First-principles data

Formula & Symmetry & Theory & Remark & Volume [A^3/atom] \\
\hline
Sc$_{3}$Cu$_{3}$Se$_{4}$S$_{2}$ & Cm & DFT-PBEsol & - & 19.3 \\
Sn$_{3}$AsTe$_{2}$ & C2/m & DFT-PBEsol & doubtful: it relaxed to a cell whose proportions differ from the given one's by over 8% & 28.2 \\
Nb$_{3}$VO$_{10}$ & P1 & DFT (r2SCAN) & - & 11.6 \\
As2SO & P-1 & r2SCAN+D3(BJ) & - & 20.8 \\
IrSbTe & Pca21 & hybrid DFT (HSE06) & - & 21.9 \\
γ-LiFeO$_{2}$ & - & DFT-PBEsol & doubtful & 8.1 \\
Fe$_{4}$Pt$_{5}$ & I4/mmm & EAM (force field) & - & 13.0 \\
TaPd$_{5}$Zn$_{4}$ & P4/mmm & DFT-PBEsol & - & 14.1 \\